Computed values

* SnS2 (space group I-42d, tetragonal): r2SCAN+rVV10 cell volume per atom 27.0 Å³/atom
* Al4BiSb3 (space group Pmn21): r2SCAN+rVV10 cell volume per atom 29.8 Å³/atom
* NiAl3Si2O10 (space group P-1, triclinic): r2SCAN cell volume per atom 9.3 Å³/atom
* Ta3WCo8BeGa3 (space group Pm-3m): r2SCAN cell volume per atom 12.6 Å³/atom